DFT results

Pt4HfSe7Te3 (P3m1)
functional: r2SCAN+rVV10
energy of formation: -0.64 eV per atom

MoTiZr2N4 (P2/m)
functional: PET-MAD-S 1.6 (machine-learned potential)
energy of formation: -1.52 eV per atom

FeCaN3 (Cmcm)
functional: r²SCAN
remark: doubtful
energy of formation: -0.41 eV per atom

IrNa2Br6 (Fm-3m)
functional: HSE
remark: doubtful: it includes the strain energy of another functional's geometry
energy of formation: -0.87 eV per atom

TaMg3O4 (Cmmm)
functional: revTPSS
remark: doubtful: it includes the strain energy of another functional's geometry
energy of formation: -2.20 eV per atom

Ba2Ca2SbBiSe (I4mm)
functional: MS1
remark: doubtful: it includes the strain energy of another functional's geometry
energy of formation: -1.31 eV per atom

CuNiCoZr (Pmmm)
functional: SevenNet-0 (machine-learned potential)
energy of formation: -0.17 eV per atom

Sn2HfS6, sheet
functional: rSCAN
remark: doubtful: it includes the strain energy of another functional's geometry
energy of formation: -0.90 eV per atom

Al2Si2O7 (P21/m)
functional: AM05
remark: doubtful: it includes the strain energy of another functional's geometry
energy of formation: -2.71 eV per atom
experimental value: Al2Si2O7 (metakaolinite): formation enthalpy -792.7 kcal/mol (298 K)

Ga6N4PAs (P3m1)
functional: r²SCAN
energy of formation: -0.33 eV per atom

Au2Sc3Si4 (C2/m)
functional: SevenNet-l3i5 (machine-learned potential)
energy of formation: -0.66 eV per atom

Ti7Ag (Fm-3m)
functional: optB86b-vdW
remark: doubtful: it includes the strain energy of another functional's geometry
energy of formation: 0.09 eV per atom

In5Ti4Zn (P4/mmm)
functional: GGA-PBEsol
energy of formation: -0.12 eV per atom

AuFeAs4 (P2/m)
functional: GGA-PBEsol
energy of formation: -0.15 eV per atom

Ta2TiZrN4 (Pmm2)
functional: SCAN
energy of formation: -1.54 eV per atom

SnAu4Sr (F-43m)
functional: PET-OMat-S (machine-learned potential)
energy of formation: -0.44 eV per atom